With r2SCAN+rVV10, we obtain for the reaction O-H* + TaCl5 → O-TaCl4* + HCl (first ligand exchange) on hydroxylated monoclinic HfO2(001), with 7.6 bridging OH per nm² (1.06 nm² cell) (remark: this method missed its lab check on barriers; a lower path may exist; other bonds change too) a reverse barrier (from the adsorbed products) of 0.78 eV.

Calculations on an O vacancy near the interface of amorphous HfO2 on amorphous InGaZnO4 (1.5 Å into the amorphous HfO2 from interface 2, total charge 0, reaction: the O vacancy + H2 → 2 H on its cations) with r2SCAN+rVV10 (remark: one path at one site in one model; not checked against measurements) yield a reverse barrier of 1.02 eV.

Calculations on an O vacancy near the interface of amorphous SiO2 on amorphous InGaZnO4 (3.1 Å into the amorphous InGaZnO4 from interface 2, total charge +1, reaction: H in the O vacancy → the vacancy + H on a nearby anion) with HSE06 (remark: one path at one site in one model; the products have a lower arrangement; not checked against measurements) yield a reverse barrier of 0.66 eV and a reaction energy (final less initial state) of 0.35 eV.

With r2SCAN, we obtain for a Si dangling bond (backed by three O) near the interface of SiO2 on Si(001) (model 3) (3.6 Å into the amorphous SiO2 from interface 2, total charge 0, reaction: Si• + NH3 → Si-NH2 + H) (remark: one path at one site in one model; the bonds that change differ from those named; the products have a lower arrangement; not checked against measurements) a reverse barrier of 0.27 eV.

With LC-ωPBE, we obtain for a threefold-coordinated As with a dangling bond, bonded to one As, one Ga and one In, near the interface of Al2O3 on the As-terminated In0.5Ga0.5As(001) surface (1.3 Å into the In0.5Ga0.5As from interface 1, the upper As-terminated (001) face of In0.5Ga0.5As against Al2O3, total charge 0, reaction: As• + H2O → As-OH + H) (remark: one path at one site in one model; the released atom ends up bonded, not free; an end point may not be fully relaxed; may include a change elsewhere in the stack; more than one step, with one saddle converged; not checked against measurements) a reverse barrier of 1.32 eV.

Calculations on near-interface V_O, amorphous SiO2 on 1L MoS2 (2.5 Å into the amorphous SiO2 from interface 1, total charge +1, reaction: Si-H-Si → Si-Si + H on a nearby anion) with r2SCAN+rVV10 (remark: one path at one site in one model; may include a change elsewhere in the stack; the products have a lower arrangement; not checked against measurements) yield a reverse barrier of 2.03 eV and a reaction energy (final less initial state) of 0.76 eV.

With r2SCAN+rVV10, we obtain for the etch step *Al + *OH + HBr(g) → *Al-Br + H2O(g) (HBr turning OH into H2O) on OH-terminated a-Al2O3, 7.2 OH/nm² (simulation cell with a 1.11 nm² cross-section parallel to the surface) (remark: not checked against measurements; a higher saddle may lie on the way; a lower path may exist; one patch of a glass that a learned potential made; other bonds change too; the saddle covers only a later part of the step; the saddle covers only part of the step; the surface is metastable, as it has a lower form) a reverse barrier (from the adsorbed products) of 0.13 eV.

With HISS, we obtain for a three-Ga-backed N dangling-bond trap near SiO2 on polar-face GaN (1.0 Å into the GaN from interface 2, the N face, (000-1), of GaN against SiO2, total charge 0, reaction: N• + H2 → N-H + H) (remark: one path at one site in one model; the products have a lower arrangement; not checked against measurements) a reverse barrier of 1.17 eV.

With HSE06-D3(BJ)//r2SCAN+rVV10 with a ωB97M-V cluster correction, we obtain for the reaction SiH3* + H* → SiH2* + H2(g) (elimination from an adsorbed fragment; the group's H leaves with the other site's H) at two bonded surface atoms (Ge-SiH3 and Ge-H) on otherwise H-covered Si(110) (1.25 nm² cell) (remark: not checked against measurements; may be too high, as the path was followed without spin; the path's product lies well above the lowest) a reverse barrier (from the adsorbed products) of 0.45 eV.

With r2SCAN, we obtain for a Ge dangling bond back-bonded to three Ge atoms near the HfO2/Ge(001) interface (0.7 Å into the Ge from interface 2, the lower (001) face of Ge against HfO2, total charge 0, reaction: Ge• + H2 → Ge-H + H) (remark: one path at one site in one model; the released atom ends up bonded, not free; an end point may not be fully relaxed; more than one step, with one saddle converged; the path dips below its end; not checked against measurements) a reverse barrier of 0.57 eV.

With r2SCAN, we obtain for V_O defect in the interface region of a-ZrO2 on a-SiO2 (0.3 Å into the amorphous ZrO2 from interface 1, total charge +2, reaction: H in the O vacancy + H on a nearby anion → the vacancy + H2) (remark: one path at one site in one model; not checked against measurements) a reverse barrier of 1.63 eV.

With rev-vdW-DF2//r2SCAN+rVV10, we obtain for the reaction H* + H* → H2(g) (recombinative desorption) at the two atoms of one dimer (Si-H and Si-H) on H-terminated Si(001)-(2×1) with a subsurface As neighbour (one atom, just below the reaction site) (cell cross-section 2.36 nm² parallel to the surface) (remark: r2SCAN+rVV10 missed its lab check on barriers; its electronic state is in doubt) a reverse barrier (from the adsorbed products) of 1.01 eV.

Calculations on the etch step *IrF + *F → IrF2(g) (the Ir is an adatom, and takes F from the terrace) on Ir(111) with 3.9 F per nm² on its terrace (1.02 nm² cell) with r2SCAN+rVV10 (remark: not checked against measurements; a higher saddle may lie on the way; a structure isn't fully relaxed; the product is barely a minimum) yield a reverse barrier (from the adsorbed products) of 0.02 eV.

Calculations on the reaction Ge2H6(g) → Ge2H5* + H* (dissociative adsorption) at two bonded surface atoms (bare Si and bare Si) on otherwise H-terminated Si(110) (cell cross-section 1.25 nm² parallel to the surface) with HSE06-D3(BJ)//r2SCAN+rVV10 with a ωB97M-V cluster correction (remark: r2SCAN+rVV10 missed its lab check on barriers; other bonds change too; the product isn't quite the equation's) yield a reverse barrier of 1.52 eV.

Calculations on an N dangling bond (backed by three Ga) near the interface of Si3N4 on GaN(1-100) (1.0 Å into the GaN from interface 2, total charge 0, reaction: N• + H2 → N-H + H) with r2SCAN+rVV10 (remark: one path at one site in one model; a doubtful saddle; no saddle lies above both ends; more than one step, with one saddle converged; not checked against measurements) yield a reverse barrier of 1.02 eV.

Calculations on V_O defect in the interface region of a-HfO2 on a-InGaZn4O7 (1.8 Å into the amorphous InGaZn4O7 from interface 1, total charge 0, reaction: the O vacancy + H2 → 2 H on its cations) with r2SCAN (remark: one path at one site in one model; more than one step, with one saddle converged; not checked against measurements) yield a reverse barrier of 1.14 eV.